Task: estimate the DFT-r2SCAN result for Zn₅Ag₄Ca₂ (space group Fmmm, No. 69).
Answer: heat of formation -0.21 eV atom⁻¹